First-principles data

a learned potential (on structures that it relaxed and DFT didn't) predicts that BaZn2O3 [Immm] (ion: O, by: vacancy, directions: 3) has a migration barrier for O by vacancies in all three directions, by a learned potential of 1.55 eV.